Task: estimate the r2SCAN+rVV10 result for Mo3S4 in R-3.
Answer: ΔE_f -0.78 eV/atom

Task: estimate the r2SCAN meta-GGA result for U2IrZn3 in P63/mmc.
Answer: shear modulus of elasticity 59 GPa and modulus of elasticity in tension 150 GPa

Q: What does r2SCAN meta-GGA give for Ga₂HfTaN₅ in Pca2₁, #29?
A: The ΔE_f is -1.06 eV/atom.

Q: What does r2SCAN meta-GGA give for TmB₁₈C₃ in Imma, #74?
A: The volume per atom is 7.5 Å³/atom.

Q: What does r2SCAN meta-GGA give for the (110) surface plane of WCoBe in Imma, #74?
A: The surface formation energy is 3.39 J/m^2.

When SiO2 (amorphous, vitreous) is measured, the formation enthalpy is -903.49 kJ/mol (298 K).
Task: estimate the PBE0 result for low tridymite (SiO₂) in Cc, #9.
Answer: ΔE_f -2.93 eV/atom

Q: What does HSE06 hybrid DFT give for GeTc₂O₆ in P3̄1m, #162?
A: The calculated smallest direct gap is 2.93 eV.

Task: estimate the r2SCAN meta-GGA result for ZnAl₂Se₄ in P4̄2c, #112.
Answer: ΔE_f -0.90 eV/atom

Q: What does HSE06 hybrid DFT give for LiHg₂InS₄ in I4̄2m, #121?
A: The calculated smallest direct gap is 1.80 eV.

Task: estimate the r2SCAN+U result for DyNiPtO₄ in C2/c, #15.
Answer: ΔE_f -1.99 eV/atom

Task: estimate the r2SCAN meta-GGA result for Sr₂Y₂S₅ in P2₁/m, #11.
Answer: volume per atom 25.7 Å³/atom

Q: What does r2SCAN+U give for CsFeO₂ in Pna2₁, #33?
A: The total magnetic moment per atom is 0.00 μ_B/atom.

Q: What does r2SCAN meta-GGA give for Mn₂Tl₃As₂ in I4/mmm, #139?
A: The density is 8.52 g/cm3, the signed distance to the hull of all other phases (positive above) is 10 meV atom⁻¹, the cohesive energy is 2.89 eV/atom and the electronic density of states at the Fermi level N(E_F) is 0.15 per eV per atom.

Task: estimate the r2SCAN meta-GGA result for Ca₄Cu₂ZnSn₅ in Pm, #6.
Answer: volume per atom 24.0 Å³/atom

Q: What does DFT (PBEsol) give for Hf3Fe2CuSn3 in P-62m?
A: The bulk modulus B_0 is 139 GPa.

Q: What does HSEsol give for Cs4Ag2VPS8 in P1?
A: The volume per atom is 30.8 Å³/atom.

Q: What does r2SCAN+U give for NiIr₂O₅ in Cm, #8?
A: The density is 10.30 g/cm3, the signed distance to the hull of all other phases (positive above) is 111 meV atom⁻¹ and the electronic density of states at the Fermi level N(E_F) is 0.37 per eV per atom.

Task: estimate the r2SCAN+DMFT at 600 K with a fixed double counting result for HfFe₄P₂ in P4₂/mnm, #136 (double counting: fixed, bands: r2scan, kelvin: 600).
Answer: minimum of the magnetic-ion character at the VBM and at the CBM (DMFT, 0 if gapless or if the gap is set by a wide band) 0.00 %

Q: What does r2SCAN+rVV10 give for Ag₅S₃ in I4/m, #87?
A: The volume per atom is 19.6 Å³/atom.

Q: What does r2SCAN meta-GGA give for Ta₃AgSi in C2, #5?
A: The calculated band gap E_g is 0.00 eV.

Task: estimate the r2SCAN+rVV10 result for AgMn₂InTe₄ in I4̄2m, #121.
Answer: volume per atom 32.0 Å³/atom

Task: estimate the r2SCAN meta-GGA result for Ti₅Si₂O in P2₁/m, #11.
Answer: volume per atom 13.9 Å³/atom

Q: What does r2SCAN meta-GGA give for Ba₆Zn₄N₃ in P3̄, #147 (without spin polarization)?
A: The density is 5.14 g/cm3, the cohesive energy is 2.93 eV/atom and the electronic density of states at the Fermi level N(E_F) is 0.364 per eV per atom.

Task: estimate the r2SCAN meta-GGA result for the (101) surface of SiI4 in I-42m.
Answer: surface formation energy 0.03 J/m^2